First-principles data

r2SCAN gives Zn [C2/m] a shortest distance from Zn to another atom of 2.581 Å.